Formula & Case & Theory & Remark & Segregation energy E$_{seg}$ (zero: solute substituting in bulk MoSi$_2$, negative: bound) [eV] \\
\hline
manganese substituting for silicon at the (211) twin boundary in C11b MoSi$_2$ & substituting on the most open Si site, one solute atom per 0.85 nm² & DFT (r2SCAN) & not checked against measurements & -1.44 \\